Calculated properties

According to transition-state theory with Eckart tunneling on CCSD(T)//ωB97X-D3(BJ), the abstraction reaction B(CH₃)₃ + O → B(CH₂)(CH₃)₂ + OH in the gas phase (remark: this method's rates of abstraction were about tenfold off measurements) has a log₁₀ of the rate coefficient in cm³ molecule⁻¹ s⁻¹ at 100 °C in the high-pressure limit of -15.2, a log₁₀ of the rate coefficient in cm³ molecule⁻¹ s⁻¹ at 200 °C in the high-pressure limit of -14.5, a log₁₀ of the rate coefficient in cm³ molecule⁻¹ s⁻¹ at 300 °C in the high-pressure limit of -13.9 and a log₁₀ of the rate coefficient in cm³ molecule⁻¹ s⁻¹ at 400 °C in the high-pressure limit of -13.5.
At the HSE06 level, the gallium-germanium pair (GaAl–GeAl) in alpha-alumina (R3̄c) (charge 0, spin 1/2, about C3 symmetry, nucleus: Al with 6 O at 1.84 to 1.98 Å, 3.59 Å from the atom with the most spin, mean of 3 alike) (remark: this charge is never the stable one; the isotropic part lacks core polarization) shows an a_iso(²⁷Al) of 6.64 MHz and a ²⁷Al anisotropic hyperfine constant b (A∥ = a + 2b) of 0.62 MHz.
According to PBEsol ΔSCF on r2SCAN+rVV10 geometries, a surface W atom (bonded to 10 W, and to 2 C of the adsorbate; 0.1 Å above the adsorbate-free surface's top heavy atom) beside intact adsorbed Mo(C6H6)2 on W(110) (clean surface) (coverage 0.88 per nm²) (remark: its lab check passed, but had no case like this; partly dissociated, with a bond stretched by over 18%) has an EB(W 4f7/2) (EF = 0, calibrated to one experimental line) of 31.14 eV and a W 4f7/2 binding energy shift relative to the substrate peak of -0.26 eV.
At the ωB97M-V/SMD//B3LYP-D4 level, the aqueous cleavage of the Ge-Ge bond of Ge(GeH3)(OH)2-GeH3 (a cluster model of germanium) by HF2⁻ (6 further explicit waters, etchant at 1 mol/L, associative path) (remark: this method missed its lab check; in ωB97M-V/SMD it lies below a neighboring minimum, so is no barrier from that side) shows a TS3 free energy referenced to the free reactants (H transfer, 25 °C) of 110.4 kJ/mol.
According to HSE06 on r2SCAN geometries, the metal atom (of those within 4 Å) whose 1s level changes most at an O vacancy (charge +2) in amorphous InGaZnO4 (cooled at 3 K/ps) (remark: such values missed their lab check; a learned potential made the glass; some sites aren't minima in HSE06; most sites include a lasting rearrangement of the glass) has a ⁷¹Ga nuclear quadrupole coupling constant C_Q (mean absolute value, 11 sites with Ga in that position) of 40.6 MHz, a smallest absolute ⁷¹Ga NQCC (C_Q) across 11 sites where that atom is Ga of 11.1 MHz, a maximum magnitude of C_Q(⁷¹Ga) over 11 such Ga sites of 68.4 MHz, a ⁷¹Ga NMR C_Q magnitude spread (1σ, 11 sites where that atom is Ga) of 21.0 MHz, an average absolute ⁷¹Ga C_Q of the 4 Ga sites with 3 O bonds of 65.4 MHz and an average absolute ⁷¹Ga C_Q of the 5 Ga sites with 4 O bonds of 25.6 MHz.
According to HSE06 ΔSCF on r2SCAN+rVV10 geometries, a surface Hf atom (bonded to 4 O, and to 2 Cl of the adsorbate; 0.8 Å below the adsorbate-free surface's top heavy atom) beside intact adsorbed ZrCl4 on bare monoclinic HfO2(001) (coverage 0.95 per nm²) (remark: its lab check passed, but had no case like this; the surface is metastable, as it has a lower form; partly dissociated, with a bond stretched by over 18%; a bond of the surface opens; less sure for a transition metal in a compound) has a Hf 4f7/2 binding energy shift relative to the substrate peak of 0.31 eV.
According to TASK, arsenic vacancy near the interface of (110)-oriented GaAs with HfO₂ (3.1 Å into the GaAs from interface 1, the upper (110) face of GaAs against HfO2, at a site bonded to 4 Ga) (remark: one site in one model; the defect moves or rebonds away from this site; not converged with the cell's size; the same calculation in HSE06 missed its lab check) has an effective Hubbard correlation energy U of the defect at charge -2 of -1.00 eV.
According to HSE06-D3(BJ)//r2SCAN+rVV10, the etch step (*N)(*O)2Si(NH2) + HF(g) + NH3(g) → (*O)2SiF(NH2) + *NH + NH3(g) (HF breaking the Si-N back bond, with NH3 as the proton's relay) on a-Si₂N₂O (1.7 NH₂ nm⁻², 3.4 OH nm⁻², 3.4 NH nm⁻²) (at the Si that starts bonded to O at 1.63, O at 1.64, N at 1.71 and N at 1.72 Å, whose 1.72 Å bond breaks, 1.18 nm² cell) (remark: its edge-sharing tetrahedra may be unusually reactive; one patch of a glass that a learned potential made; one site of one small amorphous model; the surface is metastable, as it has a lower form) has a calculated E_LUMO − E_HOMO of the reacted thin slab (surface states counted, any gas product removed) of 5.12 eV, a vacuum-referenced energy of the slab's highest occupied state after reaction and desorption of any volatile product of -6.15 eV and a lowest unoccupied energy level of the slab relative to vacuum after the reaction step and removal of any gaseous product of -1.03 eV.
According to GGA-PBEsol, Fe_5 on clean β-Si₃N₄(0001) (lowest form found, unreacted with the surface) (remark: the same calculation in r2SCAN+rVV10 missed its lab check; an atom lies within the surface; the surface is metastable, as it has a lower form) has a dissociation energy for loss of one atom as an isolated adatom of -1.11 eV.
At the r²SCAN level, P incorporated on the Si sublattice at the NiSi₂/3C-SiC coincidence interface (both crystals (111)-oriented and Si-terminated) (substituting for Si 2.6 Å from the interface plane, one solute atom per 1.13 nm², matched at 9:13 surface cells, rotated by 13.9°, SiC strained by 2.9% and 2.9%) (remark: not checked against measurements; an idealized interface, with no sites tried inside the SiC) shows an impurity segregation energy with respect to a substitutional lattice site in bulk NiSi₂ (negative if bound) of 0.12 eV.
At the PBE0-D3(BJ)//ωB97X-D3(BJ) level, a reaction intermediate of IrCl₃ + SiH(CH₃)₃ → IrHCl₂ + SiCl(CH₃)₃ (ligand exchange, gas phase) (triplet, whose only reacting bonds are the old Ir-Cl and the new Ir-H) (remark: not checked against measurements; strong spin-orbit coupling is left out) shows an enthalpy minus the summed enthalpies of the isolated reactants, all at 298 K of -142.4 kJ/mol.
At the r2SCAN+rVV10 level, a regular Si-N bond near the interface of Si3N4 on Si(001) (1.8 Å into the amorphous Si3N4 from interface 1, total charge 0, reaction: among the atoms of Si-N + H2O, a step that breaks Si-N and O-H and forms Si-O and N-H) (remark: one path at one site in one model; a more direct path may be much lower; not checked against measurements) shows a forward activation energy of 1.29 eV and a reverse reaction barrier of 1.46 eV.